Computed values

Calculations on CH2CH2OH adsorbed on Rh(111) precovered with 9.9 CO per nm² (1.01 nm² cell) with optB88-vdW//rev-vdW-DF2 (remark: the same calculation in rev-vdW-DF2 missed its lab check on clean surfaces) yield a formation energy w.r.t. CH₄(g) + H₂O(g) + H₂(g) of 1.78 eV and a change in adsorption energy relative to the clean surface (positive = weaker binding) of 0.44 eV.

With optB88-vdW//rev-vdW-DF2, we obtain for P2/Al₃Ti(110) (Al-terminated) (remark: the same calculation in rev-vdW-DF2 missed its lab check) a formation energy relative to PH₃(g) and H₂(g) of -2.07 eV.

Calculations on Ta(HF)(NH)F adsorbed on N-terminated ε-TaN(10-11) with rev-vdW-DF2 (remark: this method missed its lab check) yield a ΔE_form (ref. Ta(s), HF(g), NH₃(g), H₂(g)) of -3.75 eV.

Calculations on cyclo[CH(Si)CHCHCHCH] adsorbed on Sc/Si-terminated ScSi(010) (axes c < a < b) with rev-vdW-DF2 (remark: this method missed its lab check; some starts fell apart, so it may be short-lived) yield a formation energy w.r.t. SiH₄(g) + CH₄(g) + H₂(g) of 4.72 eV.

With RPBE//rev-vdW-DF2, we obtain for CH₂CHC(C)O on Mo(321) (remark: the same calculation in rev-vdW-DF2 missed its lab check) a formation energy w.r.t. CH₄(g) + H₂O(g) + H₂(g) of 3.85 eV.

Calculations on F on O's site in amorphous Ga-Zn oxide (Ga:Zn = 1:2) (at an O site originally bonded to Ga at 1.89 Å, Zn at 1.96 Å, Zn at 2.01 Å, Zn at 2.02 Å, Fermi level at the conduction band minimum, against ½F2 and ½O2) with HISS (remark: a learned potential made the glass; not checked against measurements; one site in one model; the ion has left its site, so it's more like an interstitial near a neutral vacancy) yield an E^f (q = -1) of 0.16 eV.

With r²SCAN+rVV10//rev-vdW-DF2, we obtain for Al(dmap) adsorbed on Al-terminated θ-CuAl2(001) precovered with 10.9 O per nm² (1.46 nm² cell, dmap: 1-dimethylamino-2-propoxide) (remark: the same calculation in rev-vdW-DF2 missed its lab check on clean surfaces; the surface itself rearranges; the layer rearranges into a lower form than its reference; the layer has a lower arrangement that the search missed; may include a further rebuilding of the surface) a reaction energy of formation from solid aluminum and the gases CH₄, H₂O, NH₃ and H₂ of 0.73 eV and a change in adsorption energy relative to the clean surface (positive = weaker binding) of -2.09 eV.

Calculations on Cl_O in a-Ga₂O₃ (at an O site originally bonded to Ga at 1.90 Å, Ga at 1.90 Å, Ga at 1.98 Å, Fermi level at the conduction band minimum, against ½Cl2 and ½O2) with HSE06 (relaxed in HSE06) (remark: a learned potential made the glass; not checked against measurements; one site in one model) yield an E^f (q = +1) of 3.30 eV and an E^f (q = -1) of 3.71 eV.

Calculations on Cl at an interstitial site in amorphous In-Zn oxide (In:Zn = 1:5 at. ratio) (mean over sites, Fermi level at the conduction band minimum, against ½Cl2) with HSE06 (relaxed in HSE06) (remark: a learned potential made the glass; not checked against measurements) yield an E^f (q = -1) of -0.75 eV.

With r²SCAN+rVV10//rev-vdW-DF2, we obtain for the cyclo-CH(O)CHCHCHCH adsorption structure on Ru(0001) (remark: the same calculation in rev-vdW-DF2 missed its lab check) a formation energy w.r.t. H₂O(g) + CH₄(g) + H₂(g) of 4.92 eV.

Calculations on SiCH₂CHCH₂ adsorbed on the Ni/Si-terminated NiSi(111) surface with rev-vdW-DF2 (remark: this method missed its lab check; a pose that displaces a surface atom is lower) yield a formation energy w.r.t. CH₄(g) + SiH₄(g) + H₂(g) of 1.34 eV.

Calculations on the cyclo[CH₂CH₂CH₂CHCHCH] ring on Si-terminated MoSi₂(112) (tetragonal phase) with RPBE//rev-vdW-DF2 (remark: the same calculation in rev-vdW-DF2 missed its lab check) yield a formation energy relative to CH₄(g) and H₂(g) of 6.17 eV.